At the HSE06 level, the complex formed by O-site N and O-site N in rhombohedral perovskite LaAlO<sub>3</sub> (lowest-energy structure taken separately for each charge) (remark: rough, as the host's stress is far from linear; depends on the cell's size; not checked against measurements) shows a relaxation volume (charge +4, Fermi level at the valence band top) of 19.9 Å³, a relaxation volume (charge +4, Fermi level at the conduction band bottom) of 14.1 Å³, a slope of the formation energy with tensile biaxial strain in the (001) plane (charge +4, Fermi level at the valence band top) of -265 meV/%, a slope of the formation energy with tensile strain under uniaxial stress along [100] (charge +4, Fermi level at the valence band top, minimum over orientations) of -92 meV/% and a slope of the formation energy with tensile strain under uniaxial stress along [100] (charge +4, Fermi level at the valence band top, maximum over orientations) of -15 meV/%.

At the r2SCAN level, Ar migration by the interstitial mechanism in RuO2 (P42/mnm) (at the highest saddle for diffusion in three dimensions, Ar next to 4 Ru and 6 O, host O displaced off the lattice sites) (remark: run without spin, though r2SCAN would give the crystal moments; rough, from a coarse k-mesh) shows a relaxation volume of 15.8 Å³.